Calculated properties

Q: What does DFT-r2SCAN give for a Ga atom (bonded to 5 O; to 4 O without the defect; 3.24 Å from the defect) at an O vacancy (charge +2; the missing O was bonded to 1 In and 2 Ga; nearest metals In at 2.4 Å, Ga at 2.5 Å, Ga at 2.6 Å, Ga at 2.8 Å and Ga at 3.2 Å) in a-In-Ga-O (cation ratio In:Ga = 1:2) (remark: not checked against measurements; a learned potential made the glass; includes a lasting rearrangement of the glass; without the cell's charged background, about 0.2 eV higher per unit of positive charge; with the core hole its sign may differ)?
A: The initial-state ΔBE(Ga 1s) vs. the Ga mean in the defect-free film is -0.21 eV and the defect-induced initial-state shift in the Ga 1s binding energy of the same atom is 0.05 eV.

Q: What does HSE06 ΔSCF on r²SCAN geometries give for Ba on Hf's site next to a vacancy of O in monoclinic HfO2 (space group P21/c) (charge 0, on the O site with 3 Hf at 2.04 to 2.14 Å, atom: Hf with 6 O at 2.01 to 2.15 Å, 2.3 Å from the defect) (remark: such values missed their lab check, which had only other elements; the frozen core may make Hf's shifts 10 to 20% too large)?
A: The Hf 4f XPS chemical shift relative to the defect-free host is 0.34 eV.

Q: What does harmonic transition-state theory on rev-vdW-DF2 give for the elementary step SiH2I2* → SiHI2* + H* on the F-precovered (5.1 per nm²) Si-terminated IrSi(011) surface, axes b < a < c (slab cell with a surface area of 1.57 nm²) (remark: this method missed its lab check on clean surfaces' barriers; any barrier to entering the layer is left out; the saddle is mainly another motion than the bond's breaking)?
A: The log10 of the probability of reaction per impinging gas molecule at 300 °C, provided the layer does not block it is 0.0.

Task: estimate the DFT-r2SCAN result for an O atom (bonded to 2 In and 2 Zn; 3.87 Å from the defect) at two interstitial H from a split H2 (charge 0; as one H on metal and a hydroxyl; the metals nearest to either H are Zn at 1.7 Å, In at 2.1 Å, Zn at 2.5 Å, Zn at 2.5 Å and In at 2.7 Å) in amorphous InGaZnO4 (cooled at 270 K/ps) (remark: not checked against measurements; a learned potential made the glass; with the core hole its sign may differ).
Answer: initial-state ΔBE(O 1s) vs. the O mean in the defect-free film 0.24 eV and defect-induced initial-state shift in the O 1s binding energy of the same atom 0.09 eV

Q: What does DFT-r2SCAN give for S on C's site next to interstitial C in C (space group Fd-3m) (charge +2, C1 symmetry, local vibrational mode: the 3rd highest of 3 found about its light atoms, mostly of atoms other than the defect's C)?
A: The ω_harm is 1502 cm-1 and the harmonic LVM frequency (defect carbon as ¹³C instead of ¹²C) is 1498 cm-1.

Q: What does CCSD(T)//ωB97X-D3(BJ) give for the ligand redistribution BCl(CH3)2(g) + Al(CH3)3(g) → B(CH3)3(g) + Al(CH3)2Cl(g) (remark: not checked against measurements)?
A: The 298 K activation enthalpy for the singlet channel measured from the separated-reactant asymptote is -20.3 kJ/mol.

Task: estimate the r²SCAN+rVV10 result for one triplet O2 molecule in amorphous GeS2 (at one cell's bottleneck, centred 2.62 Å from the nearest atom of the undisturbed glass, closest contact O to S 2.84 Å, at the transition state) (remark: a learned potential made the glass; the search can miss sites where the gas takes an electron or reacts; the top is approximate, as no saddle converged).
Answer: net AIM charge on the molecule -0.08 e, ratio of the molecule's spin magnetic moment to its gas-phase value 0.98, bond distance within the molecule 1.230 Å, largest single-atom displacement of the glass network 0.61 Å and strain energy E_strain of the host glass 0.17 eV

Task: estimate the DFT-HSE06 result for Sc_{Ga}-N_{i} in GaN (minimum-energy configuration at every charge state) (remark: not checked against measurements).
Answer: ε(+1/0) − E_VBM at ΔV/V = -1.5% (hydrostatic) 1.365 eV, ε(+1/0) − E_VBM at ΔV/V = +1.5% (hydrostatic) 1.420 eV, (+1/0) charge transition level above the VBM at -2% biaxial strain in the (001) plane 1.183 eV, (+1/0) charge transition level above the VBM at +2% biaxial strain in the (001) plane 1.445 eV, CTL (+1/0) from the valence band edge at -1% strain, [100] uniaxial loading, most favourable orientation 1.312 eV and CTL (+1/0) from the valence band edge at +1% strain, [100] uniaxial loading, most favourable orientation 1.385 eV